Computed values

r2SCAN predicts that the strontium zinc aluminum silicide Sr₂Zn₄AlSi₃ [P4̄m2, no. 115] has an imaginary dielectric function ε2 (interband only) at 3 eV of 22 and an imaginary dielectric function ε2 (interband only) at 5 eV of 6.7.
r2SCAN+U gives the potassium cobalt oxide K₆Co₂O₅ [P4₂/mnm, no. 136] a net magnetization of 0.0 μ_B/atom.
r2SCAN predicts that Ba₂Pt₆GaSn intermetallic [C2/m, no. 12] has a dip position in the reflection spectrum of 740 nm and a reflectivity at the dip of 51 %.
r2SCAN gives the europium platinum nitride Eu₂PtN₂ [I4/mmm, no. 139] a net magnetization of 2.4 μ_B/atom.
r2SCAN predicts that Zr6FeGa2 [P-62m] (remark: metallic, and in good metals electrons carry most of the heat) has a bulk modulus divided by modulus of rigidity of 2.07, a speed of sound (longitudinal) of 4.99 km/s, a transverse wave speed cT of 2.71 km/s, a vm of 3.02 km/s, a Debye temp. of 332 K and a minimum lattice thermal conductivity κ_min of 0.79 W m-1 K-1.
r2SCAN predicts that ScPtSi3 [Cmmm] has a bulk resistivity times mean free path along the axis where the product is largest of 51.6 ×10⁻¹⁶ Ω m².
r2SCAN gives the platinum boride Pt₄B [I4₁/amd, no. 141] an imaginary dielectric function ε2 (interband only) at 0.5 eV of 103, an imaginary dielectric function ε2 (interband only) at 0.75 eV of 61, an imaginary dielectric function ε2 (interband only) at 1 eV of 33, an imaginary dielectric function ε2 (interband only) at 1.25 eV of 23, an imaginary dielectric function ε2 (interband only) at 1.5 eV of 20 and an imaginary dielectric function ε2 (interband only) at 2 eV of 15.
r2SCAN+rVV10 predicts that the lanthanum bismuth arsenide La₄BiAs₂ [Cmcm, no. 63] has a lanthanum 5d density of states at the Fermi energy per eV per lanthanum atom of 0.92, a lanthanum 4f density of states at the Fermi energy per eV per lanthanum atom of 0.074, a bismuth 6s density of states at the Fermi energy per eV per bismuth atom of 0.007, a bismuth 6p density of states at the Fermi energy per eV per bismuth atom of 0.066, an arsenic 4s density of states at the Fermi energy per eV per arsenic atom of 0.004 and an arsenic 4p density of states at the Fermi energy per eV per arsenic atom of 0.062.
r2SCAN+rVV10 gives Rb(NH3)2Cl [Ibam] a formation enthalpy of -0.7 eV per atom.
r2SCAN+rVV10 predicts that the lanthanum osmium platinum chloride La₆OsPt₂Cl₃ [C2/m, no. 12] has a La–Os nearest-neighbor distance of 2.81 Å, a La–Pt nearest-neighbor distance of 2.92 Å and a La–Cl nearest-neighbor distance of 3.19 Å.
r2SCAN predicts that Sc₂NiPt₃ intermetallic [Cmmm, no. 65] has an ε1 at 633 nm of 5.4 and an optical dielectric constant (imaginary part, 633 nm) of 26.
r2SCAN predicts that the lithium neodymium bismuth sulfide Li₃NdBi₂S₆ [C2/m, no. 12] (remark: 4f levels left out) has an E_hull of 7 meV per atom, a density of 4.92 g/cc and an energy of formation including the spin-orbit interaction of -1.199 eV per atom.
r2SCAN + SOC predicts that KLiCdS2 [C2/m] has a valence-band spin-splitting energy of 0.00 meV, a valence-band spin-splitting coefficient α of 0.00 eV Å, a conduction-electron spin splitting of 0.00 meV and a spin-splitting strength α in the conduction band of 0.00 eV Å.
r2SCAN predicts that Ca₆PdAg₅ intermetallic [Cmmm, no. 65] has a Ca–Pd nearest-neighbor distance of 3.10 Å and a Ca–Ag nearest-neighbor distance of 3.13 Å.
r2SCAN predicts that Sr3CaRe2N6 [P-3m1] has an absolute value of eQV_zz/h at the rhenium nucleus of 2841 MHz, a highest Re NQR frequency of 852 MHz, a zz component of the N electric-field-gradient tensor in its principal axis system of 6.25 ×10²¹ V/m², an electric field gradient asymmetry η at the nitrogen nucleus of 0.58, an absolute value of eQV_zz/h at the nitrogen nucleus of 3.09 MHz and a highest N NQR frequency of 2.77 MHz.
r2SCAN+rVV10 gives Mo₂Sb₂O₁₁ [R3̄m, no. 166] an in-plane (ab) electron effective mass of 0.70 m_0.
HSE06 predicts that Ag₃TeSe [R32, no. 155] has a theoretical band-gap energy of 0.0 eV.
r2SCAN predicts that Y₈P₃S₄ [C2/m, no. 12] has a formation enthalpy of -2.0 eV per atom.
r2SCAN gives TaVB [Pnma] an absorption cross section per unit volume of a small sphere in water from 400 to 700 nm of 12 μm²/μm³ and an absorption cross section per unit volume of a small sphere in water from 700 to 1350 nm of 4.7 μm²/μm³.
r2SCAN+rVV10 gives Y2SnAs [Cmcm] an ε1 at 633 nm of 8.4 and an optical dielectric constant (imaginary part, 633 nm) of 9.9.
r2SCAN gives Sc4Co3Pt [Pmmm] an imaginary dielectric function ε2 (interband only) at 3 eV of 16 and an imaginary dielectric function ε2 (interband only) at 5 eV of 9.5.
r2SCAN + SOC predicts that B4H10 [P21/c] has a r2SCAN gap with SOC of 6.41 eV.
r2SCAN gives the potassium americium fluoride K₂AmF₇ [C2/c, no. 15] a n(F 2p) per atom summed over filled states of 5.5 and a VBM-referenced center of mass of the occupied F 2p partial DOS of -1.66 eV.
r2SCAN gives the scandium hafnium boride Sc₂HfB₆ [P6/mmm, no. 191] a scandium 3d density of states at the Fermi energy per eV per scandium atom of 0.51, a hafnium 5d density of states at the Fermi energy per eV per hafnium atom of 0.49 and a boron 2p density of states at the Fermi energy per eV per boron atom of 0.094.
r2SCAN predicts that PdF2-type MgF₂ has a rate of change of the band gap with pressure of 68.2 meV/GPa, a theoretical bandgap volume deformation potential αV of -7.89 eV, a theoretical dE_g^dir/d ln V of -7.89 eV and a bulk modulus under hydrostatic loading of 116 GPa. Measurements on it find a bulk modulus of 123 GPa (PdF2 type).
r2SCAN predicts that Mn [R3c, no. 161] has a second-order elastic constant C11 of 141 GPa, a second-order elastic constant C12 of 39.3 GPa, a second-order elastic constant C13 of 23.8 GPa, a second-order elastic constant C33 of 143 GPa, a second-order elastic constant C44 of 56.6 GPa and a second-order elastic constant C14 of 22.7 GPa.
r2SCAN+rVV10 gives Cs2CN2 [Immm] a C–N nearest-neighbor distance of 1.23 Å and a Cs–N nearest-neighbor distance of 3.06 Å.
r2SCAN+rVV10 gives the niobium telluride NbTe₂ [R3m, no. 160] a Nb local moment of 0.61 μB.
HSE06 predicts that the sodium lithium lead selenide NaLiPbSe₂ [C2/m, no. 12] has a theoretical band-gap energy of 2.1 eV.
r2SCAN+rVV10 gives the strontium bismuth arsenide SrBiAs [Cmcm, no. 63] a n(As 4p) per atom summed over filled states of 4.0 and a band center ε_4p − EF of occupied As states of -2.79 eV.
r2SCAN gives RhPd₂Bi intermetallic [P4/mmm, no. 123] a plasma energy of 2.62 eV, a Fermi velocity vF (rms) of 3.67 ×10⁵ m/s, a figure of merit ρ0λ of 27.4 ×10⁻¹⁶ Ω m², a minimum plasma frequency of 2.53 eV, a Drude plasma energy (maximum over directions) of 2.66 eV and a resistivity–mean free path product along the best axis of 26.5 ×10⁻¹⁶ Ω m².
r2SCAN shifted to the HSE06 gap predicts that KGeNbO₅ [C2/c, no. 15] has a refractive index along a* (λ = 589 nm) of 1.95, a nb(589 nm) of 1.98 and a refractive index nc at 589 nm of 2.10.